Simulation summary

Q: What does MACE-MPA-0 (machine-learned potential) give for InZrN2 (space group R-3m)?
A: The average volume per atom is 13 A^3/atom.

Q: What does HSE06 give for ZrTa3Pt2Ge4 (space group Cm) (+0.5% uniaxial deformation along [001])?
A: The average volume per atom is 17 A^3/atom.